Calculated properties

- O-deficient site (V_O) with added H close to the a-SiO₂/a-InGaZnO₄ interface, 1.3 Å from interface 1 on the amorphous InGaZnO₄ side: r2SCAN (remark: one site in one model; a metastable level in HSE06; the glass itself may hold the carrier; the passivant doesn't stay bonded at the defect; includes a wider rearrangement of the stack; the same calculation in HSE06 missed its lab check) transition level above valence band of amorphous InGaZnO4 (+2/+1) 0.70 eV
- O-deficient site (V_O) with added N close to the a-Al₂O₃/a-InGaZnO₄ interface, 1.2 Å from interface 1 on the amorphous Al₂O₃ side: HSE06 (remark: one site in one model; one charge is only metastable; the glass itself may hold the carrier; includes a wider rearrangement of the stack; this method missed its lab check) transition level above valence band of amorphous InGaZnO4 (+2/+1) 3.08 eV